formula & space group & system & functional & remark & surface energy γ [J/m²] \\
\hline
KSrSb(10$\bar{1}$0) surface & P6$_{3}$/mmc & 10.0 Å thick film & DFT (r2SCAN) & - & 0.9 \\
MgLa$_{2}$VO$_{6}$(11$\bar{2}$0) surface & R$\bar{3}$ & 11.1 Å thick film & DFT-PBEsol & - & 1.1 \\
ZrPS & P4/nmm & (100) surface, 8.9 Å film & DFT (r2SCAN) & - & 1.2 \\
BaPd$_{2}$InAl(1 0 0) surface & P4/nmm & 9.1 Å thick film & DFT (LDA) & doubtful: it includes the strain energy of another functional's geometry & 0.9 \\